Computed values

- Ti(OMe)4 adsorbed on bare anatase TiO2(101), non-dissociative adsorption, θ = 0.86 nm⁻²: r2SCAN+rVV10 adsorption-induced deformation energy of the surface 0.71 eV, adsorbate strain energy (distortion/interaction analysis) 1.26 eV, interaction energy between the distorted adsorbate and distorted surface -4.65 eV, non-local dispersion part of the adsorption energy -0.70 eV
- MeSO3H adsorbed on bare TiN(100), coverage 0.86 per nm², intact: r2SCAN+rVV10 (remark: at best metastable, as a reacted form is lower in r2SCAN+rVV10) adsorption-induced deformation energy of the surface 0.06 eV, adsorbate strain energy (distortion/interaction analysis) 0.05 eV, interaction energy between the distorted adsorbate and distorted surface -1.08 eV, non-local dispersion part of the adsorption energy -0.37 eV
- N,N'-diisopropylacetamidine adsorbed on hydroxylated α-Al2O3(0001), with 15.3 bridging OH per nm², non-dissociative adsorption, θ = 0.73 nm⁻²: r2SCAN+rVV10 adsorption-induced deformation energy of the surface 0.05 eV, adsorbate strain energy (distortion/interaction analysis) 0.07 eV, interaction energy between the distorted adsorbate and distorted surface -1.02 eV, non-local dispersion part of the adsorption energy -0.56 eV
- acetic acid adsorbed on α-cristobalite SiO2(101) with 4.9 Si-CH3 per nm², non-dissociative adsorption, θ = 0.61 nm⁻²: r2SCAN+rVV10 adsorption-induced deformation energy of the surface 0.03 eV, adsorbate strain energy (distortion/interaction analysis) 0.01 eV, interaction energy between the distorted adsorbate and distorted surface -0.54 eV, non-local dispersion part of the adsorption energy -0.19 eV
- WF6 adsorbed on aminated monoclinic HfO2(001), with 3.8 bridging NH2 and 3.8 bridging OH per nm², non-dissociative adsorption, θ = 0.95 nm⁻²: r2SCAN+rVV10 (remark: the surface is metastable, as it has a lower form; at best metastable, as a reacted form is lower in r2SCAN+rVV10) adsorption-induced deformation energy of the surface 2.15 eV, adsorbate strain energy (distortion/interaction analysis) 3.56 eV, interaction energy between the distorted adsorbate and distorted surface -7.12 eV, non-local dispersion part of the adsorption energy -0.52 eV
- Hf(NEtMe)4 adsorbed on fluorinated wurtzite ZnO(10-10), with 11.9 F per nm², non-dissociative adsorption, θ = 0.50 nm⁻²: r2SCAN+rVV10 (remark: the surface is metastable, as it has a lower form; a bond of the surface opens) adsorption-induced deformation energy of the surface 2.11 eV, adsorbate strain energy (distortion/interaction analysis) 1.53 eV, interaction energy between the distorted adsorbate and distorted surface -6.61 eV, non-local dispersion part of the adsorption energy -1.00 eV
- SiH3(NMe2) adsorbed on Si0.5Ge0.5(100), with OH on each dimer's Si and H on its Ge, on alternate sides of the row, non-dissociative adsorption, θ = 0.82 nm⁻²: r2SCAN+rVV10 (remark: one random arrangement of the alloy) adsorption-induced deformation energy of the surface 0.13 eV, adsorbate strain energy (distortion/interaction analysis) 0.10 eV, interaction energy between the distorted adsorbate and distorted surface -0.92 eV, non-local dispersion part of the adsorption energy -0.29 eV
- SiCl2/hydroxylated m-ZrO2(-111), bridging OH density 4.5 nm⁻², non-dissociative adsorption, θ = 0.75 nm⁻²: r2SCAN+rVV10 (remark: a bond of the surface opens) adsorption-induced deformation energy of the surface 1.53 eV, adsorbate strain energy (distortion/interaction analysis) 0.27 eV, interaction energy between the distorted adsorbate and distorted surface -4.38 eV, non-local dispersion part of the adsorption energy -0.32 eV, change in zero-point vibrational energy on adsorption 0.06 eV, highest harmonic wavenumber of the adsorbate 663 1/cm
- NF3 adsorbed on the clean C54 TiSi2(001) surface, non-dissociative adsorption, θ = 0.64 nm⁻²: r2SCAN+rVV10 (remark: the thin slab distorts; the surface is metastable, as it has a lower form; at best metastable, as a reacted form is lower in r2SCAN+rVV10) adsorption-induced deformation energy of the surface 0.02 eV, adsorbate strain energy (distortion/interaction analysis) 0.00 eV, interaction energy between the distorted adsorbate and distorted surface -0.59 eV, non-local dispersion part of the adsorption energy -0.19 eV, change in zero-point vibrational energy on adsorption 0.01 eV, highest harmonic wavenumber of the adsorbate 888 1/cm
- (2,4-dimethylpentadienyl)(ethylcyclopentadienyl)ruthenium adsorbed on Si(100)-(2×1), with one Cl on each dimer atom, non-dissociative adsorption, θ = 0.85 nm⁻²: r2SCAN+rVV10 (remark: the gap nearly closes, so it's sensitive to the cell and method) adsorption-induced deformation energy of the surface 0.00 eV, adsorbate strain energy (distortion/interaction analysis) 0.03 eV, interaction energy between the distorted adsorbate and distorted surface -0.61 eV, non-local dispersion part of the adsorption energy -0.46 eV
- O2 on Ge(100)-(2×1) with each dimer atom capped by a single H, non-dissociative adsorption, θ = 0.78 nm⁻²: r2SCAN+rVV10 (remark: at best metastable, as a reacted form is lower in r2SCAN+rVV10; a bond of the surface opens) adsorption-induced deformation energy of the surface 2.17 eV, adsorbate strain energy (distortion/interaction analysis) 1.60 eV, interaction energy between the distorted adsorbate and distorted surface -4.86 eV, non-local dispersion part of the adsorption energy -0.13 eV, change in zero-point vibrational energy on adsorption 0.06 eV, highest harmonic wavenumber of the adsorbate 844 1/cm
- Cr(CO)6 on an otherwise clean Mo(110) surface, non-dissociative adsorption, θ = 0.89 nm⁻²: r2SCAN+rVV10 adsorption-induced deformation energy of the surface 0.80 eV, adsorbate strain energy (distortion/interaction analysis) 5.82 eV, interaction energy between the distorted adsorbate and distorted surface -11.54 eV, non-local dispersion part of the adsorption energy -0.97 eV
- methanol adsorbed on clean Ti(0001), non-dissociative adsorption, θ = 0.84 nm⁻²: r2SCAN+rVV10 (remark: the slab's magnetism is unchecked; the slab's magnetism is probably much exaggerated; at best metastable, as a reacted form is lower in r2SCAN+rVV10) adsorption-induced deformation energy of the surface 0.15 eV, adsorbate strain energy (distortion/interaction analysis) 0.05 eV, interaction energy between the distorted adsorbate and distorted surface -1.03 eV, non-local dispersion part of the adsorption energy -0.21 eV, change in zero-point vibrational energy on adsorption 0.03 eV, highest harmonic wavenumber of the adsorbate 3474 1/cm
- SiPh(OMe)3 adsorbed on β-Si3N4(0001) with 6.0 NH2 and 6.0 NH per nm², coverage 0.67 per nm², intact: r2SCAN+rVV10 adsorption-induced deformation energy of the surface 0.02 eV, adsorbate strain energy (distortion/interaction analysis) 0.02 eV, interaction energy between the distorted adsorbate and distorted surface -0.82 eV, non-local dispersion part of the adsorption energy -0.48 eV
- InMe3 adsorbed on fluorinated bixbyite In2O3(111), with 3.4 bridging F per nm², coverage 0.56 per nm², intact: r2SCAN+rVV10 (remark: partly dissociated, with a bond stretched by over 18%; at best metastable, as a reacted form is lower in r2SCAN+rVV10; a bond of the surface opens) adsorption-induced deformation energy of the surface 1.07 eV, adsorbate strain energy (distortion/interaction analysis) 2.43 eV, interaction energy between the distorted adsorbate and distorted surface -4.84 eV, non-local dispersion part of the adsorption energy -0.36 eV
- Pt(MeCp)Me3 adsorbed on W(110), with half a layer of O in threefold hollows (2×1), non-dissociative adsorption, θ = 0.88 nm⁻²: r2SCAN+rVV10 adsorption-induced deformation energy of the surface 0.03 eV, adsorbate strain energy (distortion/interaction analysis) 0.03 eV, interaction energy between the distorted adsorbate and distorted surface -1.01 eV, non-local dispersion part of the adsorption energy -0.63 eV